DFT results

According to r²SCAN + T-matrix and Boltzmann transport, substitutional Zn (Zn$_{\mathrm{Si}}$) in Si (defect conc. 1E20/cm³, zero charge, 2 unpaired e⁻) (remark: this method missed its lab check; leaves out scattering by the defect's spin or reorientation; rough, as its electronic state depends on the k-points; sensitive to a small gap between the defect's levels) has an average mass-only phonon-defect scattering rate at 1 THz of 0.050 ns⁻¹, an average mass-only phonon-defect scattering rate at 1.5 THz of 0.29 ns⁻¹, an average mass-only phonon-defect scattering rate at 2 THz of 1.2 ns⁻¹, an average mass-only phonon-defect scattering rate at 3 THz of 20 ns⁻¹, an average mass-only phonon-defect scattering rate at 4 THz of 67 ns⁻¹ and an average mass-only phonon-defect scattering rate at 6 THz of 33 ns⁻¹. According to HSE06, F in an interstitial position next to Sn incorporated on the Ga sublattice (F$_{\mathrm{i}}$–Sn$_{\mathrm{Ga}}$) in InGaZnO$_4$ (P2/m, No. 10) (Ga and Zn ordered in rows, charge +1, spin 1/2, about Cs symmetry, nucleus: In with 6 O at 2.16 to 2.26 Å, 5.15 Å from the atom with the most spin) (remark: the isotropic part lacks core polarization) has an A(¹¹⁵In) principal value (smallest in magnitude) of -8.28 MHz, an intermediate-magnitude principal value of the ¹¹⁵In hyperfine tensor of -8.53 MHz and an A(¹¹⁵In) principal value (largest in magnitude) of -8.60 MHz. At the RPBE ΔSCF on r²SCAN+rVV10 geometries level, a Cl atom (bonded to 3 Ru of the surface; one of 3 alike) of reacted GeCl4 (split into ClGe (on Ru) and 3 × Cl (on Ru)) on adsorbate-free Ru(0001) (coverage 0.99 × 10¹⁴ cm⁻²) (remark: not checked against measurements; other products may be lower) shows a ΔBE(Cl 2p3/2) vs. Cl bonded to Ge in GeCl$_4$(g) (adsorbate-free surface work function Φ added) of -2.68 eV. According to r²SCAN+rVV10, the band of the O-H stretch of hydrogen-bonded OH bonded to two Al (the higher in wavenumber of 2 such; one mode per cell) at the reacting site after the step O-H* + Hf(OMe)4 → O-Hf(OMe)3* + MeOH on hydroxylated α-Al2O3(0001), with 15.3 bridging OH per nm² (1.4 nm² cell) (remark: such values missed their lab check in r2SCAN+rVV10; the product may have lower forms; rough for a hydrogen-bonded group) has an anharmonicity-corrected wavenumber (Morse model) of 3207 cm-1. At the transition-state theory on HSE06-D3(BJ)//r²SCAN+rVV10 with a CCSD(T) cluster correction level, the etch step (*O)SiF3 + H2O(g) + H2O(g) → *OH + H2O(g) + SiF3(OH)(g) (H2O breaking the last Si-O back bond, with a second H2O as the proton's relay; once the site has reacted with 2 HF) on a-SiO$_2$ with 4.1 surface OH sites per nm² (Si site with initial Si-F bond lengths of 1.56, 1.57 and 1.57 Å and Si-O of 1.60 Å, cleavage of the 1.60 Å bond, 1.45 nm² surface cell) (remark: r2SCAN+rVV10 missed its lab check on barriers; one patch of a glass that a learned potential made; one site of one small amorphous model; the products lie above the transition state; the surface is metastable, as it has a lower form) shows a log10 of the elementary-step rate constant in s⁻¹ from the adsorbed state at T = 25 °C of 2.1, a log10 of the elementary-step rate constant in s⁻¹ from the adsorbed state at T = 250 °C of 7.3 and a log10 of the elementary-step rate constant in s⁻¹ from the adsorbed state at T = 600 °C of 10.1. At the rev-vdW-DF2 on r²SCAN+rVV10 geometries level, single W atom on freestanding 1H-MoS$_2$ monolayer with an S divacancy formed by removing the top and bottom S atoms of one column (remark: not checked against measurements; leaving the opening costs more) shows an out-of-plane migration barrier through the layer from the landing site of 2.83 eV. At the B3LYP-D4/C-PCM with 12 explicit outer waters level, aqueous-phase [In(HO$_2$)$_2$(H$_2$O)$_4$]+ (octahedral, singlet, ligand bound by 2 O, protonated at O ×2; ligand, in any protonation state: peroxide) (remark: a structure keeps a stray imaginary mode) shows a mean indium–ligand oxygen bond length of 2.133 Å, an average In–O$_w$ bond distance of 2.263 Å, a number of solute–H···OH₂ hydrogen bonds to the outer waters of 10 and a count of accepted hydrogen bonds from outer-sphere water of 6. At the ωB97M-V//ωB97X-D3(BJ) level, the dissociation of GaCl$_3$(CO)⁺ into GaCl$_3$ and CO⁺ in the gas phase (remark: not checked against measurements) shows a reaction energy for dissociation at 0 K of 3.69 eV. According to r²SCAN on HSE06 geometries, N incorporated on the O sublattice (N$_{\mathrm{O}}$) in HfO$_2$ (Pca2$_1$, No. 29) (charge 0, spin 1/2, on the O site with 3 Hf at a mean 2.10 Å, about C1 symmetry, nucleus: Hf with 6 O at 2.04 to 2.27 Å and 1 N at 2.18 Å, 2.18 Å from the atom with the most spin) (remark: the electron may be partly the host's own; the isotropic part lacks core polarization) has an isotropic component of the ¹⁷⁷Hf hyperfine tensor of -23.2 MHz and a dipolar ¹⁷⁷Hf hyperfine coupling constant T (A∥ = a$_{iso}$ + 2T) of -0.48 MHz. At the rev-vdW-DF2 level, the reaction AlH3(N(CH3)3)* → AlH3* + N(CH3)3* on Al/Sc-terminated Al3Sc(111) precovered with 10.3 Sc per nm² (simulation cell of 1.16 nm² in the surface plane) (remark: this method missed its lab check on clean surfaces' barriers; it may split as it lands; further bonds break past the saddle) shows an activation energy from the adsorbed reactant of 0.55 eV. At the RPBE on rescaled r²SCAN geometries level, a free-standing [100] nanowire (d = 1.85 nm) of IrAl (Pm$\bar{3}$m, No. 221) (60-atom Al$_{30}$Ir$_{30}$ repeat unit, axial transport at 300 K) (remark: not checked against measurements; the k-mesh may miscount a channel) shows a ballistic conductance at E − E$_F$ = -0.2 eV of 23.7 G₀, a ballistic conductance at E − E$_F$ = -0.1 eV of 22.3 G₀, a ballistic conductance at E − E$_F$ = +0.1 eV of 21.0 G₀ and a ballistic conductance at E − E$_F$ = +0.2 eV of 19.8 G₀. According to harmonic transition-state theory on RPBE//rev-vdW-DF2, decomposition of adsorbed Mo(C$_2$H$_5$)F$_2$ to adsorbed MoF$_2$ and adsorbed C$_2$H$_5$ on the Mo(110) surface has a log10 of the forward rate constant in s⁻¹ at 200 °C of 6.4, a log10 of the forward rate constant in s⁻¹ at 300 °C of 7.5, a log10 of the forward rate constant in s⁻¹ at 400 °C of 8.2 and a log10 of the backward rate constant in site⁻¹ s⁻¹ at 300 °C and unit coverages of 4.4. According to LAK on r²SCAN geometries, an O atom (bonded to 3 In and 1 Ga; 2.58 Å from the defect) (the higher in coupling of 2 such) at an O vacancy holding one H (charge +1; as H on metal; the missing O was bonded to 2 In and 2 Ga; nearest metals Ga at 2.1 Å, In at 2.2 Å, In at 2.2 Å, Ga at 2.4 Å and In at 3.5 Å) in amorphous mixed oxide of indium, gallium and zinc in the atomic proportions 3:2:1 (remark: such values missed their lab check; a learned potential made the glass) has a ¹⁷O quadrupole coupling C_Q (eQV_zz/h) of 2.83 MHz. According to ωB97M-V//ωB97X-D3(BJ), the reaction SbF$_4$⁺(g) → SbF$_3$⁺(g) + F(g) (remark: not checked against measurements) has a reaction energy for dissociation at 0 K of 3.67 eV. According to HSE06 on r²SCAN geometries, an O atom (bonded to 2 In, 1 Ga and 1 Zn; to 2 In and 1 Ga without the defect; 3.46 Å from the defect) at an O vacancy (charge 0; the missing O was bonded to 1 In, 2 Ga and 1 Zn; nearest metals In at 1.7 Å, Ga at 2.0 Å, Zn at 2.1 Å, Ga at 2.2 Å and In at 3.7 Å) in amorphous mixed oxide of indium, gallium and zinc in the atomic proportions 3:1:2 (remark: such values missed their lab check; a learned potential made the glass; it may ionize in a larger cell) has a ¹⁷O quadrupole coupling C_Q (eQV_zz/h) of 5.03 MHz. According to r²SCAN with a full core hole, an O atom (neighbours Ga at 1.87 Å (which has 5 O), Zn at 1.97 Å (4 O), In at 2.23 Å (5 O), In at 2.31 Å (6 O); 2.96 Å from the defect) at an O vacancy (charge 0; the missing O was bonded to 2 In and 2 Zn; nearest metals Zn at 1.6 Å, Zn at 1.7 Å, In at 1.9 Å, In at 2.6 Å and Ga at 3.4 Å) in amorphous mixed oxide of indium, gallium and zinc in the atomic proportions 2:1:2 (1 eV line broadening, absolute energy scale set by the measured peak of ZnO) (remark: not checked against measurements; a learned potential made the glass) has an absolute height of the 1st of 2 peaks in the oxygen K-edge absorption spectrum of 0.96 Mb and a σ$_{abs}$ at O K-edge peak 2 of 2 of 1.13 Mb.